Simulation summary

Crystal, Space group, Theory, E_vac − E_VBM [eV]
SeSi (210) surface, Pnma, r²SCAN+rVV10, 5.45
ordered MgTe0.75Se0.25 (010) surface, Pmn2_1, r²SCAN, 5.96
H2O10U3 (011) surface, P-1, r²SCAN, 7.38
InSbTeZn (11-20) surface, R3m, r²SCAN+rVV10, 5.02